With r2SCAN, we obtain for SrZrNi2Ga2 (space group Imm2) (at 0.5 GPa) a theoretical E_g of 0.00 eV.
With PBE+U, we obtain for CoZn2Ta2O8 (space group C2/c) a V/N of 11.6 Å3/atom.
With r2SCAN, we obtain for CoAl2O4 spinel a V/N of 9.5 Å3/atom.
Calculations on Li2TaAsO6 (space group R-3) with PET-OMAD-S (machine-learned potential) yield an elastic constant C44 of 130.7 GPa, a Poisson's ratio (Hill) of 0.232, a polycrystalline P-wave velocity of 6.998 km/s, an isotropic aggregate V_S of 4.136 km/s and a Debye characteristic temperature from elastic data of 639.4 K.
With PBEsol+D3, we obtain for GaBP2 (space group R3m) a lowest optical phonon frequency at Γ (imaginary shown as negative) of 116.8 cm⁻¹.
Calculations on zinc blende CdS (space group F-43m) (-1.5% uniaxial deformation along [001]) with PBEsol (remark: doubtful) yield a static relative permittivity of 9.9. In the lab, unstrained CdS (hexagonal, P63mc) shows a static permittivity of 8.9 (single crystal).
With PBEsol, we obtain for Hf4Co7Ge6 (space group Im-3m) (+1.2% biaxial strain parallel to (110)) (remark: doubtful: the average over energy may be far from the value at the Fermi level itself, and can even change the other way) an average DOS within approximately ±0.4 eV of the Fermi level of 0.463 states/eV per atom.
Calculations on Mg2Ni3P (space group R-3m) (+0.5% uniaxial strain along [0001]) with MACE-MPA-0 (machine-learned potential) yield a V/N of 12.9 Å3/atom.